When an O atom (bonded to 4 Zn; 3.22 Å from the defect) at an O vacancy holding one H (charge -1; as H on metal; the missing O was bonded to 2 Ga and 2 Zn; nearest metals Ga at 1.1 Å, Ga at 1.7 Å, Zn at 2.3 Å, Zn at 2.4 Å and Zn at 3.5 Å) in amorphous oxide of Ga and Zn in the atomic ratio 1:1 is calculated with r2SCAN (remark: not checked against measurements; a learned potential made the glass; metals trap two of the electrons; without the cell's charged background, about 0.2 eV higher per unit of positive charge; with the core hole its sign may differ), the initial-state O 1s core-level binding energy shift relative to the O average in the defect-free film is -0.01 eV and the initial-state ΔBE(O 1s) vs. the same atom without the defect is 0.16 eV.
When an O atom (bonded to 4 Zn; to 1 Ga and 3 Zn without the defect; 2.68 Å from the defect) at an O vacancy (charge +2; the missing O was bonded to 1 Ga and 2 Zn; nearest metals Zn at 1.7 Å, Ga at 2.6 Å, Zn at 3.1 Å, Zn at 3.2 Å and Ga at 3.3 Å) in amorphous oxide of Ga and Zn in the atomic ratio 1:2 is calculated with r2SCAN (remark: not checked against measurements; a learned potential made the glass; without the cell's charged background, about 0.2 eV higher per unit of positive charge; with the core hole its sign may differ), the initial-state O 1s core-level binding energy shift relative to the O average in the defect-free film is -0.73 eV and the initial-state ΔBE(O 1s) vs. the same atom without the defect is -0.38 eV.